Within r²SCAN+rVV10, C18H8S6 (space group P21/c) is found to have a mean Bader basin volume (C) of 10.5 Å³, a mean Bader basin volume (H) of 6.5 Å³ and a mean Bader basin volume (S) of 25.2 Å³.
Within r2SCAN, Ti₅NbSn₃ intermetallic (space group P6₃/mcm) is found to have a mean Bader basin volume (Ti) of 13.2 Å³, a mean Bader basin volume (Nb) of 18.7 Å³ and a mean Bader basin volume (Sn) of 26.7 Å³.
Ag7CuF12 (space group P-1) was studied in r²SCAN+U, where its mean Bader basin volume (Ag) equals 17.2 Å³, its mean Bader basin volume (Cu) equals 9.3 Å³ and its mean Bader basin volume (F) equals 12.7 Å³.
Within r²SCAN+U+rVV10, TlAgFe₂I₈ (thallium silver iron iodide) (space group C2/m) is found to have a mean Bader basin volume (Tl) of 34.6 Å³, a mean Bader basin volume (Ag) of 20.4 Å³, a mean Bader basin volume (Fe) of 14.4 Å³ and a mean Bader basin volume (I) of 47.6 Å³.
Within r2SCAN, Ba3Mg4Sn4 (space group Immm) is found to have a mean Bader basin volume (Ba) of 29.4 Å³, a mean Bader basin volume (Mg) of 9.8 Å³ and a mean Bader basin volume (Sn) of 52.7 Å³.
Pb₃MgTa₂O₉ (lead magnesium tantalum oxide) (space group P3̄m1) was studied in r2SCAN, where its mean Bader basin volume (Pb) equals 19.6 Å³, its mean Bader basin volume (Mg) equals 4.5 Å³, its mean Bader basin volume (Ta) equals 8.7 Å³ and its mean Bader basin volume (O) equals 12.8 Å³.
silver hexafluorotantalate (AgTaF₆) (space group R3̄) was studied in r2SCAN, where its mean Bader basin volume (Ag) equals 20.7 Å³, its mean Bader basin volume (Ta) equals 8.7 Å³ and its mean Bader basin volume (F) equals 16.2 Å³.
Within r2SCAN, NaMg₄(AsO₄)₃ (space group I4̄2d) is found to have a mean Bader basin volume (Na) of 7.7 Å³, a mean Bader basin volume (Mg) of 4.7 Å³, a mean Bader basin volume (As) of 7.5 Å³ and a mean Bader basin volume (O) of 14.4 Å³.
LaNdZr2O7 (space group Imma) was studied in r2SCAN, where its mean Bader basin volume (La) equals 18.1 Å³, its mean Bader basin volume (Nd) equals 16.6 Å³, its mean Bader basin volume (Zr) equals 10.1 Å³ and its mean Bader basin volume (O) equals 14.4 Å³.
CsHf₂Br₉ (cesium hafnium bromide) (space group P2/c) was studied in r²SCAN+rVV10, where its mean Bader basin volume (Cs) equals 38.6 Å³, its mean Bader basin volume (Hf) equals 12.6 Å³ and its mean Bader basin volume (Br) equals 36.9 Å³.
Within r2SCAN, CaPt7Bi2P2 (space group I4/mmm) is found to have a mean Bader basin volume (Ca) of 10.6 Å³, a mean Bader basin volume (Pt) of 20.8 Å³, a mean Bader basin volume (Bi) of 24.2 Å³ and a mean Bader basin volume (P) of 14.4 Å³.
BaNi₂F₈ (barium nickel fluoride) (space group C2) was studied in r²SCAN+U, where its mean Bader basin volume (Ba) equals 24.4 Å³, its mean Bader basin volume (Ni) equals 7.1 Å³ and its mean Bader basin volume (F) equals 13.5 Å³.
Within r2SCAN, Nb2CrCo3 (space group R-3m) is found to have a mean Bader basin volume (Nb) of 14.4 Å³, a mean Bader basin volume (Cr) of 11.3 Å³ and a mean Bader basin volume (Co) of 12.9 Å³.
Within r2SCAN, SrSc2O4 (space group Cmcm) is found to have a mean Bader basin volume (Sr) of 15.2 Å³, a mean Bader basin volume (Sc) of 8.5 Å³ and a mean Bader basin volume (O) of 13.9 Å³.
Ba₃Sn₄P₆ (barium tin phosphide) (space group P2₁/m) was studied in r²SCAN+rVV10, where its mean Bader basin volume (Ba) equals 28.4 Å³, its mean Bader basin volume (Sn) equals 23.6 Å³ and its mean Bader basin volume (P) equals 32.5 Å³.
NbMnNiPt intermetallic (space group Pmmm) was studied in r2SCAN, where its mean Bader basin volume (Nb) equals 13.1 Å³, its mean Bader basin volume (Mn) equals 11.1 Å³, its mean Bader basin volume (Ni) equals 12.3 Å³ and its mean Bader basin volume (Pt) equals 19.4 Å³.
Mg₄Co₇Sb₆ (magnesium cobalt antimonide) (space group Im3̄m) was studied in r2SCAN, where its mean Bader basin volume (Mg) equals 5.9 Å³, its mean Bader basin volume (Co) equals 15.3 Å³ and its mean Bader basin volume (Sb) equals 24.8 Å³.
Ti2NbFe5B2 (space group P4/mbm) was studied in r2SCAN, where its mean Bader basin volume (Ti) equals 9.2 Å³, its mean Bader basin volume (Nb) equals 12.9 Å³, its mean Bader basin volume (Fe) equals 12.2 Å³ and its mean Bader basin volume (B) equals 8.3 Å³.
Ag₂SiS₃ (space group Cc) was studied in r2SCAN, where its mean Bader basin volume (Ag) equals 21.3 Å³, its mean Bader basin volume (Si) equals 6.2 Å³ and its mean Bader basin volume (S) equals 26.1 Å³.
NiCu₂Au intermetallic (space group P4/mmm) was studied in r2SCAN, where its mean Bader basin volume (Ni) equals 11.5 Å³, its mean Bader basin volume (Cu) equals 10.9 Å³ and its mean Bader basin volume (Au) equals 17.4 Å³.
Within r2SCAN, Zr₁₀GeBi₆ (space group P3̄1m) is found to have a mean Bader basin volume (Zr) of 17.9 Å³, a mean Bader basin volume (Ge) of 25.2 Å³ and a mean Bader basin volume (Bi) of 31.1 Å³.
Within r2SCAN, LaNi₂Ga₂ intermetallic (space group I4/mmm) is found to have a mean Bader basin volume (La) of 21.8 Å³, a mean Bader basin volume (Ni) of 15.7 Å³ and a mean Bader basin volume (Ga) of 17.5 Å³.
CeY₂Cu₂Al₇ intermetallic (space group R3̄m) was studied in r2SCAN, where its mean Bader basin volume (Ce) equals 21.6 Å³, its mean Bader basin volume (Y) equals 16.9 Å³, its mean Bader basin volume (Cu) equals 20.8 Å³ and its mean Bader basin volume (Al) equals 18.1 Å³.
Within r2SCAN, CaLaSi (space group Pnma) is found to have a mean Bader basin volume (Ca) of 15.5 Å³, a mean Bader basin volume (La) of 29.3 Å³ and a mean Bader basin volume (Si) of 41.7 Å³.
Within r2SCAN, LiScPdIn (space group F-43m) is found to have a mean Bader basin volume (Li) of 3.5 Å³, a mean Bader basin volume (Sc) of 12.4 Å³, a mean Bader basin volume (Pd) of 27.4 Å³ and a mean Bader basin volume (In) of 26.4 Å³.
Within r²SCAN+U, CuSc2B4O10 (space group P21/c) is found to have a mean Bader basin volume (Cu) of 8.8 Å³, a mean Bader basin volume (Sc) of 8.6 Å³, a mean Bader basin volume (B) of 1.2 Å³ and a mean Bader basin volume (O) of 11.2 Å³.
Within r²SCAN+rVV10, PaSBr₃ (space group C2/m) is found to have a mean Bader basin volume (Pa) of 19.0 Å³, a mean Bader basin volume (S) of 30.3 Å³ and a mean Bader basin volume (Br) of 33.5 Å³.
MnHf₄S₈ (manganese hafnium sulfide) (space group R3̄m) was studied in r2SCAN, where its mean Bader basin volume (Mn) equals 11.5 Å³, its mean Bader basin volume (Hf) equals 12.4 Å³ and its mean Bader basin volume (S) equals 26.4 Å³.
Na₃Tl₂NbSe₆ (sodium thallium niobium selenide) (space group C2/m) was studied in r²SCAN+rVV10, where its mean Bader basin volume (Na) equals 9.7 Å³, its mean Bader basin volume (Tl) equals 23.5 Å³, its mean Bader basin volume (Nb) equals 13.7 Å³ and its mean Bader basin volume (Se) equals 34.0 Å³.
YRhZn (space group P-62m) was studied in r2SCAN, where its mean Bader basin volume (Y) equals 15.1 Å³, its mean Bader basin volume (Rh) equals 24.5 Å³ and its mean Bader basin volume (Zn) equals 16.6 Å³.
Within r²SCAN+rVV10, La6MnSb15 (space group Imm2) is found to have a mean Bader basin volume (La) of 23.6 Å³, a mean Bader basin volume (Mn) of 14.2 Å³ and a mean Bader basin volume (Sb) of 33.7 Å³.
Rb₂SrNpTe₄ (rubidium strontium neptunium telluride) (space group P2/m) was studied in r²SCAN+rVV10, where its mean Bader basin volume (Rb) equals 30.5 Å³, its mean Bader basin volume (Sr) equals 20.5 Å³, its mean Bader basin volume (Np) equals 23.1 Å³ and its mean Bader basin volume (Te) equals 52.9 Å³.